Calculated properties

Q: What does DFT-r2SCAN give for a (211) slab of cubic CoMoGe (space group #216)?
A: The surface energy σ is 1.90 J m⁻².

Task: estimate the DFT-r2SCAN result for orthorhombic Al2Ag3Ba (space group #63).
Answer: ΔH_f -0.29 eV per atom

Task: estimate the the study of a defect (r2SCAN, against HSE06's band edges) result for a magnesium dopant on an aluminum site (Mg_Al) in orthorhombic AlYS3 (space group #62).
Answer: mid-gap defect formation energy in the most favourable chemical-potential limit -0.27 eV

Q: What does BEEF-vdW, on RPBE's structures give for a (11-23) slab of rhombohedral AlNi4Si3 (space group #146) (slab: large)?
A: The Cl adsorption energy (BEEF-vdW) is -1.33 eV, the BEEF-vdW-computed energy of adsorption for OH is -0.98 eV and the BEEF-vdW adsorption energy difference E_ads(Cl) − E_ads(OH) is -0.35 eV.

Q: What does r2SCAN+rVV10 give for a (110) slab of zinc-blende InSb?
A: The surface energy σ is 0.55 J m⁻².

Q: What does DFT-r2SCAN give for Ta5N6 (space group P63/mcm)?
A: The modulus of rigidity (G) is 181 GPa and the Young's modulus of elasticity is 453 GPa.

Task: estimate the DFT-r2SCAN result for monoclinic GaPd2Ca2 (space group #15).
Answer: bulk modulus B 68 GPa

Task: estimate the r2SCAN+rVV10 result for triclinic Al3CaRbSi5O16 (space group #2).
Answer: modulus of rigidity (G) 35 GPa and Young's modulus of elasticity 90 GPa

Q: What does HSE06+D3 give for trigonal Mo2Al3Bi3Se13 (space group #149)?
A: The computed direct gap E_g^dir is 1.32 eV, the computed band gap including spin-orbit coupling is 1.05 eV, the calculated density is 6.28 g/cc and the energy relative to the most stable decomposition products is 100 meV atom⁻¹.

Task: estimate the DFT-r2SCAN result for the (010) surface of Be11Al2Si11P24 (space group P1) (remark: may be polar).
Answer: surface energy σ 1.40 J m⁻²

Task: estimate the r2SCAN+rVV10 result for triclinic Sn6GaCd6Ag14GdTe14Se14 (space group #1).
Answer: mean atomic volume 30.0 Å3/atom

Task: estimate the DFT-r2SCAN result for NiHf7O16 (space group C2/c).
Answer: modulus of rigidity (G) 72 GPa and Young's modulus of elasticity 185 GPa